DFT results

We ran r2SCAN+D3(BJ) on a neutral vacant tellurium site (VTe) in Hf2ZrS4Te2 (P-3m1) (periodic cell with 36 atoms) and found that its mean outward shift of the defect site's first shell of neighbours is -0.007 Å and its largest shift of a host atom is 0.054 Å. When a neutral arsenic interstitial (As_i) in Sc2AsTe (P6_3/mmc) (32-site supercell, all Δμ = 0 relative to the elemental phases) is calculated with BEEF-vdW (remark: doubtful: it includes the strain energy of another functional's geometry), the formation energy is 3.5 eV. We ran r2SCAN on Ag substituting for Y in rock-salt YN (Fm-3m) (1 in 16) and found that its lattice constant a is 4.883 Å, its mean distance from the doped site to its 6 nearest neighbours is 2.541 Å and its change in volume per atom is -0.800 %. We ran HSE06 on a neutral vacant silicon site (VSi) (4-fold site) in YNi3Si3 (I4/mmm) (periodic cell with 28 atoms) and found that its density of states within about 0.4 eV of the Fermi level is 0.353 states/eV per atom.